Simulation summary

ottemannite Sn2S3 (#62) by r2SCANh => formation energy -0.49 eV/atom; vs observed: formation enthalpy = -263.6 kJ/mol, or -0.5464 eV/atom (orthorhombic, 298 K)